First-principles data

DFT-r2SCAN predicts that an O atom (bonded to 3 In and 1 Zn at 1.95 to 2.47 Å) in In-Ga-Zn oxide (amorphous, 3:1:1 metal atomic ratio) (quenched structure 1, no defects) (remark: such values missed their lab check; a learned potential made the glass) has a C_Q (e²qQ/h) of ¹⁷O of 2.27 MHz and an asymmetry ηQ of the quadrupole coupling tensor of 0.55.

transition-state theory on HSE06-D3(BJ)//r2SCAN+rVV10 gives the etch step (*O)2SiCl2 + HF(g) → (*O)SiCl2F + *OH (HF breaking the Si-O back bond) on OH-terminated α-quartz SiO₂(0001) (geminal silanols, 9.7 OH/nm²) (computational cell spanning 1.44 nm² in the surface plane) (remark: r2SCAN+rVV10 missed its lab check on barriers) a common logarithm of the rate in s⁻¹ per empty site for crossing the barrier from the gas at 1 Torr and 25 °C of -18.1, a common logarithm of the rate in s⁻¹ per empty site for crossing the barrier from the gas at 1 Torr and 250 °C of -9.4, a common logarithm of the rate in s⁻¹ per empty site for crossing the barrier from the gas at 1 Torr and 600 °C of -4.6, a log base 10 of the per-second reaction rate constant of the adsorbed species at 25 °C of -14.7, a log base 10 of the per-second reaction rate constant of the adsorbed species at 250 °C of -3.1 and a log base 10 of the per-second reaction rate constant of the adsorbed species at 600 °C of 3.1.

r2SCAN+rVV10 gives the reaction C5H13O2Si* + H2 → C5H14O2Si + H* at a full inhibitor layer of trimethoxy(propyl)silane (bound by Si(nPr)(OMe)3 + H* → SiC5H13O2* + CH4O; 2.0 per nm²) on amorphous TiO₂ with 4.1 OH/nm² (cell footprint 1.46 nm²) (remark: one patch of a glass that a learned potential made) a newly formed H-O bond length in the product of 0.96 angstrom.

DD-PBE0 on HSE06 geometries gives N at an interstitial site (Nᵢ) in beta-gallium(III) oxide (charge +2, spin 1/2, about C1 symmetry, nucleus: Ga with 3 O at 1.79 to 1.82 Å and 1 N at 1.98 Å, 1.98 Å from the atom with the most spin) (remark: the isotropic part lacks core polarization) an A_iso(⁶⁹Ga) of -40.8 MHz and an anisotropic part (A∥ − a_iso)/2 of the ⁶⁹Ga hyperfine interaction of -2.69 MHz.

DFT-PBEsol predicts that Si on Ru's site paired with one Ru vacancy in RuSi (Pm-3m) (remark: the same calculation in r2SCAN missed its lab check on diffusion in compounds; may depend on the cell's size) has a diffusion energy barrier of 2.53 eV, an activation energy for diffusion (formation + migration), stoichiometric crystal at 300 °C of 6.24 eV and an Em relative to the lowest metastable minimum on the path of 2.50 eV.

r2SCAN+rVV10//rev-vdW-DF2 predicts that the reaction SiOCH(CH2N(CH3)2)(CH3)* → dmap* + Si* on Ni(111) (dmap: 1-dimethylamino-2-propoxide) (remark: not checked against measurements) has a ΔE of reaction with adsorbates at infinite separation of 0.18 eV.

RPBE predicts that the bcc Mo(110) / 3 atomic planes of N-terminated rock-salt TiN(111) / bcc W(110) junction (stack given from the bottom up, 10/9/10 in-plane cell matching, maximum strain 1.1%, parallel close-packed rows) (remark: the same calculation in r2SCAN missed its lab check; an idealized interface) has a work of adhesion per unit area between the lower molybdenum crystal and TiN of 3.39 J/m² and a work of adhesion Wad of the interface between TiN and the top W layer of 3.64 J/m².

DFT-PBEsol predicts that Pt_3 supported on the 0.25 ML (2×2) phase of hcp-bound O on Ru(0001) (most favorable adsorption geometry found, cluster unreacted with the surface) (remark: the same calculation in r2SCAN+rVV10 missed its lab check) has a binding energy per atom relative to isolated adatoms (positive = bound) of 0.37 eV and a ΔE per atom relative to bulk metal of 0.91 eV.

r2SCAN with semicore states gives an In atom (bonded to 5 O at 2.09 to 2.52 Å) in amorphous indium gallium oxide with an atomic In:Ga ratio of 2:1 (quenched structure 2, no defects) (remark: such values missed their lab check, which had only other elements; a learned potential made the glass) a ¹¹⁵In NMR quadrupolar coupling parameter C_Q of -231 MHz.

r2SCAN ΔSCF gives the complex formed by F substituting for O and Mg substituting for In (FO–MgIn) in c-indium(III) oxide (charge 0, on the In site with 6 O at 2.18 Å, atom: F with 1 Mg at 2.17 Å, 3 In at 2.23 to 2.40 Å and 3 O at 2.71 to 2.78 Å, part of the defect) (remark: such values missed their lab check, which had only other elements) a ΔEB(F 1s) relative to F_O (q = +1) of -0.54 eV, an initial-state component of the F 1s XPS chemical shift, referenced to fluorine substituting for oxygen in the +1 charge state of -0.69 eV and a core-hole screening contribution to the F 1s binding-energy shift with respect to substitutional F_O with charge +1 of 0.15 eV.

binary-encounter-Bethe (BEB) theory on Hartree-Fock orbitals with an ωB97M-V threshold predicts that gaseous InMe2Br (name: bromodimethylindium) (remark: not checked against measurements) has a σ_max (total electron-impact ionization) of 14.0 Å² and a peak position of the electron-impact ionization cross section of 70 eV.

DFT-r2SCAN gives the complex formed by S substituting for C and O at an interstitial site (S_{C}–Oᵢ) in 4H-silicon carbide (P6₃mc) (4H polytype, charge 0, Cs symmetry, atom: the defect's O, with 3 Si as neighbours) (remark: the structure may be metastable in r2SCAN) a largest eigenvalue of the on-site force-constant matrix (all other atoms held fixed) of 35.0 eV/Å², an on-site IFC (intermediate axis, other atoms fixed) of 27.7 eV/Å² and a smallest eigenvalue of the on-site force-constant matrix with all other atoms held fixed of 11.7 eV/Å².

rev-vdW-DF2 gives the conversion of adsorbed CH₂C(O)CHC(CH)O and adsorbed oxygen into adsorbed CH₂C(O)CHC(C)O and adsorbed OH on Co(0001) a dTS(C-H), breaking bond of 1.52 angstrom, a r(H···O) of the newly forming bond in the transition structure of 1.29 angstrom, an imaginary frequency of the transition state (magnitude, rigid slab) of 1634 cm-1, a q_Bader(ads) at the TS of -2.47 e and a zero-point energy contribution to the forward activation barrier of -0.12 eV.

transition-state theory on HSE06-D3(BJ)//r2SCAN+rVV10 predicts that the reaction O-H* + MoO2Cl2 → O-MoO2Cl* + HCl at a full inhibitor layer of (dimethylamino)trimethylsilane (bound by SiMe3(NMe2) + H* → SiC3H9* + C2H7N; 2.5 per nm²), less one molecule per cell, on amorphous HfO₂ with 6.7 OH/nm² (in-plane cell area 1.19 nm², pressure of the gas 10 Pa) (remark: not checked against measurements; one patch of a glass that a learned potential made; with estimated vibrations) has an Arrhenius activation energy for reaction from the adsorbed state (400 °C) of 0.73 eV, a decadic logarithm of the rate coefficient in s⁻¹ for reaction out of the adsorbed state at 400 °C of 7.8, a log10 of the backward rate constant (s⁻¹) at 400 °C of 9.6, an Arrhenius desorption energy E_des of the gaseous product, T = 400 °C of 0.37 eV, a common logarithm of k_des in s⁻¹ for the volatile product at 400 °C of 12.9 and a log10 of the reaction probability per surface collision at 400 °C of 0.0.

r2SCAN + dilute-defect thermodynamics gives antisite Si on the Sc sublattice (SiSc) in orthorhombic scandium monosilicide (Cmcm) (remark: not checked against measurements) an effective formation energy at 300 °C in the stoichiometric crystal of 2.98 eV, an apparent defect formation energy at 300 °C, 0.2 at.% excess Sc of 7.22 eV and an apparent defect formation energy at 300 °C, 0.2 at.% excess Si of 0.00 eV.

rev-vdW-DF2 predicts that the reaction IrCp(CO)2* → IrCp(CO)* + CO* on Ir(111) has a dTS(Ir-C), breaking bond of 2.41 angstrom, an imaginary frequency of the transition state (magnitude, rigid slab) of 79 cm-1, a q_Bader(ads) at the TS of 0.06 e and a zero-point energy contribution to the forward activation barrier of 0.04 eV.